Calculated properties

1. GaAlAs2 (Cm), -0.8% biaxial strain in the (100) plane: HSE06@PBE calculated smallest direct gap 1.718 eV
2. lead titanium hafnium oxide (PbTi2HfO6) (P4/mmm): DFT (PBEsol) density of electronic states g(E) within roughly 0.2 eV on either side of the Fermi level 0.680 states/eV per atom, largest local spin magnetic moment μ_spin 0.012 μB
3. Ba3Sn2 intermetallic (P43212), uniaxial strain ∥ [001]: -0.5%: mBJ (remark: doubtful: the k-points may have missed a band edge, or a crossing of bands) average electron effective mass 1.04 mₑ
4. SbI3 (antimony triiodide) (P63): HSE06 hybrid DFT calculated band gap 1.40 eV [experiment: SbI3 (R-3): band gap 2.2 eV]
5. HfSiC2 (Cm), +6.75% shear, axes [010] and [100]: DFT (PBEsol) hole effective mass (harmonic mean over directions) 1.517 mₑ, energy relative to the unstrained structure 8.963 meV/atom, shear component of the stress tensor 3.253 GPa
6. Ga4Te2SeS (P3m1), (0001)-plane biaxial strain: +1.2%: PBE+D3(BJ) (remark: without LO-TO splitting) highest-frequency Γ mode without LO–TO splitting 290 cm^-1
7. barium magnesium nickel fluoride (Ba4Mg3NiF16) (Cm): r2SCAN meta-GGA net magnetization 0.08 μB/atom
8. rhombohedral BTO, (0001)-plane biaxial strain: +2.4%: PET-OMat-S+D3(BJ) (machine-learned potential) lowest q = 0 optical phonon frequency ν_opt (minus sign if imaginary) 140.5 cm^-1
9. VC (P-6m2), -1% biaxial strain in the (0001) plane: MACE-MPA-0 (machine-learned potential) lowest q = 0 optical phonon frequency ν_opt (minus sign if imaginary) 489.2 cm^-1
10. indium beryllium nitride (InBeN) (P21/c), fixed LiBeN cell: r2SCAN+D4 density of electronic states g(E) within roughly 0.4 eV on either side of the Fermi level 0.123 states/eV per atom
11. barium scandium tantalum oxide (Ba2ScTaO6) (P4/mmm): DFT (PBE) (remark: doubtful) average electron effective mass 0.45 mₑ
12. Sn2ZrTiO6 (Pmm2), +1% uniaxial strain along [001]: DFT (PBE) (remark: doubtful) hole effective mass (harmonic mean over directions) 0.559 mₑ
13. scandium copper indium oxide (ScCu2InO4) (C2/m), (001)-plane biaxial strain: -0.75%: DFT (PBEsol) distance from oxygen to the furthest atom in its first coordination sphere 1.813 Å, ε_⊥ (normal to the (001) plane) 0.849 %
14. MnO2 (manganese dioxide) (Fd-3m), (001)-plane biaxial strain: -0.75%: CHGNet 0.3.0+D3(BJ) (machine-learned potential) energy relative to the unstrained structure 0.440 meV/atom, mean biaxial stress (tension positive) -0.820 GPa
15. indium gallium aluminum antimonide (In2GaAlSb4) (Pm), (100)-plane biaxial strain: -1.6%: DFT (PBEsol) lattice parameter a 6.409 Å, lattice constant b 4.405 Å, unit-cell parameter c 8.820 Å, calculated density 5.424 g/cm³, ⟨d_NN⟩ 2.681 Å, minimum first-shell distance around Sb 2.631 Å
16. InCl3 (indium(III) chloride), two-dimensional structure, fixed InBr3 cell: BLYP electron affinity 5.14 eV
17. cadmium mercury telluride (Cd3HgTe4) (P-43m), (001)-plane biaxial strain: +2%: DFT-LDA (remark: doubtful: the gap is so narrow that the bands may be crossed or inverted) calculated band gap 0.04 eV [experiment: Cd0.75Hg0.25Te (alloy, F-43m): optical gap 1.15 eV (film, electrodeposited as x = 0.72, annealed at 300 C with Hg loss, optical absorption)]
18. rubidium bismuth oxide (RbBiO2) (R-3m): MACE-MPA-0 (machine-learned potential) lowest q = 0 optical phonon frequency ν_opt (minus sign if imaginary) -80.94 cm^-1
19. titanium copper gallium boride (Ti3Cu3Ga2B) (Amm2): r2SCAN meta-GGA (remark: doubtful: it includes the strain energy of another functional's geometry) ΔE_f -0.19 eV/atom
20. lead hafnium titanium oxide (Pb2HfTiO6) (Pmm2): PW91 (remark: doubtful: it includes the strain energy of another functional's geometry) ΔE_f -2.44 eV/atom
21. scandium gallium nitride (Sc5GaN6) (P-3m1): MACE-MPA-0 (machine-learned potential) (remark: without LO-TO splitting) highest-frequency Γ mode without LO–TO splitting 637 cm^-1
22. Zn2SeTe (R3m), -1% uniaxial strain along [0001]: RPBE lowest q = 0 optical phonon frequency ν_opt (minus sign if imaginary) 45.41 cm^-1
23. KLaAu4O8 (I-4), -1% biaxial strain in the (001) plane: BLYP+D3(BJ) calculated smallest direct gap 1.609 eV
24. gallium aluminum nitride (Ga3Al2N5) (I-4m2): TPSS hole effective mass (harmonic mean over directions) 0.481 mₑ
25. tungsten zirconium oxide (W3ZrO8) (P2/m): DFT (PBE) V/N 11.8 Å³ per atom
26. lead tin sulfide (PbSnS2), two-dimensional structure, in-plane ε_xx = ε_yy = +1.5%: RPBE calculated smallest direct gap 1.609 eV
27. ScAg intermetallic (Pm-3m), fixed LaAg cell: PW91 calculated band gap 0.00 eV
28. VWGe2Si2 (P4/mmm), (001)-plane biaxial strain: -1%: optB86b-vdW density of electronic states g(E) within roughly 0.2 eV on either side of the Fermi level 0.354 states/eV per atom, energy relative to the unstrained structure 3.542 meV/atom, mean biaxial stress (tension positive) -3.975 GPa
29. tin nitride (SnN) (Fm-3m): DFT (PBEsol) V/N 14.1 Å³ per atom
30. Sn3Si7 (R3m): GFN1-xTB (tight binding) lowest q = 0 optical phonon frequency ν_opt (minus sign if imaginary) 28.81 cm^-1
31. BiSbSe2Te, two-dimensional structure, uniaxial Δa/a_0 = +1%, with a the shortest lattice vector: RPBE calculated smallest direct gap 1.216 eV
32. cobalt nickel silicide (Co2NiSi6) (C2/m), chemically ordered, Immm: r2SCAN meta-GGA density of electronic states g(E) within roughly 0.4 eV on either side of the Fermi level 0.215 states/eV per atom